Computed values

We ran hybrid DFT (HSE06) on SrCF in C2/m, no. 12 (biaxially strained by -4.5% in the (001) plane) and found that its lattice parameter a is 6.896 Å, its cell length b is 3.927 Å, its cell length c is 7.549 Å, its D_calc is 3.870 g cm⁻³, its mean nearest-neighbour distance is 2.051 Å and its shortest C–neighbor distance in the first coordination shell is 1.245 Å.

Measurements on VOF2 (phase not stated) find a density of 3.396 g/cm³ (293 K, pycnometry). We ran DFT (r2SCAN) on vanadium oxydifluoride in C2/c, no. 15 and found that its lattice parameter a is 8.488 Å, its cell length b is 5.147 Å, its cell length c is 5.321 Å, its D_calc is 3.660 g cm⁻³, its mean nearest-neighbour distance is 1.865 Å and its β angle of the conventional unit cell is 125.0 degrees.

We ran hybrid DFT (HSE06) on Mg2HfZrN4 in P2/m (-2% biaxial strain in the (001) plane) and found that its lattice parameter a is 5.327 Å, its cell length b is 3.129 Å, its cell length c is 5.549 Å, its D_calc is 7.122 g cm⁻³, its mean nearest-neighbour distance is 2.200 Å and its shortest Zr–neighbor distance in the first coordination shell is 2.189 Å.

When Ba6SSe3Te2 in C2/m, no. 12 (biaxially strained by -0.8% in the (100) plane) is calculated with hybrid DFT (HSE06), the lattice parameter a is 20.80 Å, the cell length b is 4.716 Å, the cell length c is 9.467 Å, the D_calc is 4.951 g cm⁻³, the mean nearest-neighbour distance is 3.296 Å and the shortest Ba–neighbor distance in the first coordination shell is 3.256 Å.

When Mn2Co4AlGe in P4/mmm, no. 123 is calculated with DFT (r2SCAN), the lattice parameter a is 4.011 Å, the cell length c is 5.675 Å, the D_calc is 8.099 g cm⁻³, the mean nearest-neighbour distance is 2.453 Å, the shortest Ge–neighbor distance in the first coordination shell is 2.449 Å and the longest Ge bond length in the first coordination shell is 2.449 Å.

When Gd2MoO6 in I-42m, no. 121 (external pressure of 12 GPa) is calculated with DFT (PBEsol), the lattice parameter a is 3.968 Å, the cell length c is 15.32 Å, the D_calc is 6.975 g cm⁻³, the mean nearest-neighbour distance is 1.967 Å, the shortest Mo–neighbor distance in the first coordination shell is 1.752 Å and the longest Mo bond length in the first coordination shell is 1.752 Å.

When Sc6S2OSe6 in Imm2, no. 44 is calculated with hybrid DFT (HSE06), the lattice parameter a is 12.12 Å, the cell length b is 12.67 Å, the cell length c is 6.269 Å, the D_calc is 2.841 g cm⁻³, the mean nearest-neighbour distance is 2.352 Å and the shortest Sc–neighbor distance in the first coordination shell is 1.860 Å.

We ran DFT (r2SCAN) on LuGa2Al2 in I4/mmm, no. 139 (biaxially strained by +2% in the (001) plane) and found that its lattice parameter a is 4.139 Å, its D_calc is 6.536 g cm⁻³, its mean nearest-neighbour distance is 2.623 Å, its shortest Ga–neighbor distance in the first coordination shell is 2.403 Å, its longest Ga bond length in the first coordination shell is 2.574 Å and its strain perpendicular to the (001) plane is -1.761 %.

We ran DFT (r2SCAN) on MgFe2Pd9 in P4/mmm and found that its lattice parameter a is 3.888 Å, its cell length c is 11.62 Å, its D_calc is 10.34 g cm⁻³ and its mean nearest-neighbour distance is 2.704 Å.

When Au3AgIn2 in P3m1, no. 156 is calculated with DFT (PBEsol), the lattice parameter a is 3.193 Å, the cell length c is 12.92 Å, the D_calc is 13.52 g cm⁻³ and the mean nearest-neighbour distance is 2.824 Å.

When Mg8Ag6AlIn in I4/mmm, no. 139 is calculated with DFT (r2SCAN) (remark: doubtful: the k-mesh, or the interpolation on it, may be too coarse), the lattice parameter a is 4.657 Å and the cell length c is 27.68 Å.

When Ca5MnSe6 in C2/m is calculated with hybrid DFT (HSE06), the lattice parameter a is 7.187 Å, the cell length b is 12.46 Å, the cell length c is 7.185 Å, the D_calc is 3.993 g cm⁻³, the mean nearest-neighbour distance is 2.877 Å and the β angle of the conventional unit cell is 109.5 degrees.

When ZrTi4Se10 in P-3m1, no. 164 (external pressure of 3 GPa) is calculated with r2SCAN+D3(BJ), the lattice parameter a is 3.541 Å, the cell length c is 28.95 Å, the D_calc is 5.666 g cm⁻³, the mean nearest-neighbour distance is 2.556 Å, the shortest Zr–neighbor distance in the first coordination shell is 2.635 Å and the longest Zr bond length in the first coordination shell is 2.635 Å.

In experiments on unstrained UCoGa5 (HoCoGa5 type, P4/mmm), a = 4.236, c = 6.728 Å (diffraction). In experiments on unstrained UCoGa5 (HoGa5Co type, P4/mmm), the density is 8.88 g/cm³ (single crystal, X-ray density, X-ray diffraction). When UCoGa5 in P4/mmm, no. 123 (biaxially strained by +1.5% in the (001) plane) is calculated with DFT (r2SCAN), the lattice parameter a is 4.265 Å, the cell length c is 6.561 Å, the D_calc is 8.982 g cm⁻³, the mean nearest-neighbour distance is 2.610 Å, the shortest Co–neighbor distance in the first coordination shell is 2.481 Å and the longest Co bond length in the first coordination shell is 2.481 Å.

When Rh5Co in P4/mmm, no. 123 (uniaxial strain ε = -1% along [001]) is calculated with DFT (PBEsol), the lattice parameter a is 2.668 Å, the cell length c is 10.95 Å, the D_calc is 12.21 g cm⁻³, the mean nearest-neighbour distance is 2.604 Å, the shortest Co–neighbor distance in the first coordination shell is 2.546 Å and the longest Co bond length in the first coordination shell is 2.668 Å.

We ran DFT (r2SCAN) on W4Ge3Si5 in Cm (+2.4% biaxial strain in the (010) plane) and found that its lattice parameter a is 8.128 Å, its cell length b is 4.567 Å, its cell length c is 9.438 Å, its D_calc is 10.37 g cm⁻³, its mean nearest-neighbour distance is 2.636 Å and its shortest Si–neighbor distance in the first coordination shell is 2.623 Å.

We ran DFT (r2SCAN) on Sr2LaMn2O7 in I4mm, no. 107 (treated as non-magnetic) and found that its lattice parameter a is 3.744 Å, its cell length c is 20.41 Å, its D_calc is 6.222 g cm⁻³ and its mean nearest-neighbour distance is 2.072 Å.

When SrMg5Sn2O in Cm is calculated with DFT (PBEsol), the lattice parameter a is 11.46 Å, the cell length b is 6.408 Å, the cell length c is 5.207 Å, the D_calc is 4.021 g cm⁻³, the mean nearest-neighbour distance is 2.414 Å and the β angle of the conventional unit cell is 92.16 degrees.

We ran DFT (PBEsol) on Pb4CdS2Se3 in R3m, no. 160 and found that its lattice parameter a is 4.193 Å, its cell length c is 51.23 Å, its D_calc is 7.935 g cm⁻³, its mean nearest-neighbour distance is 2.929 Å, its shortest Pb–neighbor distance in the first coordination shell is 2.942 Å and its longest Pb bond length in the first coordination shell is 3.041 Å.

We ran DFT (r2SCAN) on Ru3Ni in Pmm2, no. 25 (biaxially strained by +1.5% in the (001) plane) and found that its lattice parameter a is 2.735 Å, its cell length b is 4.243 Å, its cell length c is 4.526 Å, its D_calc is 11.44 g cm⁻³, its mean nearest-neighbour distance is 2.593 Å and its shortest Ni–neighbor distance in the first coordination shell is 2.588 Å.

When Ge3SeTe2 in Pmmn, no. 59 is calculated with DFT (PBEsol), the lattice parameter a is 4.103 Å, the cell length b is 12.28 Å, the cell length c is 5.854 Å, the D_calc is 6.213 g cm⁻³ and the mean nearest-neighbour distance is 2.779 Å.

We ran HSE06+D3 on Zr2Se3Te in C2/m, no. 12 (uniaxial strain ε = +1.5% along [010]) and found that its lattice parameter a is 14.59 Å, its cell length b is 3.893 Å, its cell length c is 13.18 Å, its D_calc is 5.455 g cm⁻³, its mean nearest-neighbour distance is 2.703 Å and its shortest Te–neighbor distance in the first coordination shell is 2.892 Å.

When In2AsP in P4/mmm is calculated with DFT (r2SCAN), the lattice parameter a is 3.949 Å, the cell length c is 5.622 Å, the D_calc is 6.356 g cm⁻³, the mean nearest-neighbour distance is 2.792 Å, the shortest P–neighbor distance in the first coordination shell is 2.792 Å and the longest P bond length in the first coordination shell is 2.811 Å.

When Mg5NiIn in P4/mmm, no. 123 (biaxially strained by -1.5% in the (001) plane) is calculated with DFT (r2SCAN), the lattice parameter a is 4.405 Å, the cell length c is 7.252 Å, the D_calc is 3.481 g cm⁻³, the mean nearest-neighbour distance is 2.765 Å, the shortest In–neighbor distance in the first coordination shell is 3.109 Å and the longest In bond length in the first coordination shell is 3.115 Å.

When CaFeSb2 in P4/nmm, no. 129 is calculated with DFT (PBEsol), the lattice parameter a is 4.268 Å, the cell length c is 9.953 Å, the D_calc is 6.217 g cm⁻³, the mean nearest-neighbour distance is 2.825 Å, the shortest Ca–neighbor distance in the first coordination shell is 3.220 Å and the longest Ca bond length in the first coordination shell is 3.284 Å.

We ran DFT (PBEsol) on WCo2Zn in P4/mmm and found that its lattice parameter a is 2.692 Å, its cell length c is 6.638 Å, its D_calc is 12.67 g cm⁻³ and its mean nearest-neighbour distance is 2.506 Å.

We ran DFT (r2SCAN) on NbW6Al in P4/mmm, no. 123 (biaxially strained by +2.4% in the (001) plane) and found that its lattice parameter a is 4.594 Å, its cell length c is 6.214 Å, its D_calc is 15.48 g cm⁻³, its mean nearest-neighbour distance is 2.771 Å, its shortest Nb–neighbor distance in the first coordination shell is 2.768 Å and its longest Nb bond length in the first coordination shell is 2.768 Å.

When In3Ga4AlAs8 in Pm, no. 6 (biaxially strained by -1% in the (010) plane) is calculated with DFT (r2SCAN), the lattice parameter a is 6.721 Å, the cell length b is 4.139 Å, the cell length c is 14.11 Å, the D_calc is 5.287 g cm⁻³, the mean nearest-neighbour distance is 2.473 Å and the shortest In–neighbor distance in the first coordination shell is 2.577 Å.

When Hf3Ti2In3 in Immm, no. 71 is calculated with DFT (r2SCAN), the lattice parameter a is 4.163 Å, the cell length b is 4.311 Å, the cell length c is 18.18 Å, the D_calc is 9.931 g cm⁻³ and the mean nearest-neighbour distance is 2.972 Å.

When CdGa2SnAs4 in I-42m is calculated with DFT (r2SCAN), the lattice parameter a is 5.880 Å, the cell length c is 11.79 Å, the D_calc is 5.461 g cm⁻³ and the mean nearest-neighbour distance is 2.517 Å.

When Ni (bcc, Im-3m) is measured, a = 2.82 Å (film, for GaAs(001), epitaxial on GaAs(001), grown at 170 K). When Ni (fcc, Fm-3m) is measured, the density is 8.8 g/cm³ (298 K). When nickel in Im-3m, no. 229 is calculated with DFT (PBEsol), the lattice parameter a is 2.755 Å, the D_calc is 9.322 g cm⁻³ and the mean nearest-neighbour distance is 2.386 Å.

We ran DFT (r2SCAN) on Au2InSb in Pm, no. 6 and found that its lattice parameter a is 4.133 Å, its cell length b is 3.953 Å, its cell length c is 5.582 Å, its D_calc is 11.85 g cm⁻³ and its mean nearest-neighbour distance is 2.803 Å.